HSE gives the (11-20) surface of TiPd4Al3 (R-3m) (4.3 Å film) a D(E) averaged from about 0.2 eV below to about 0.2 eV above E$_{F}$ of 0.572 states/eV per atom.

GGA-PBEsol gives cubic Al$_{8}$Pt$_{7}$Ru (No. 221) a theoretical bandgap energy of 0.00 eV.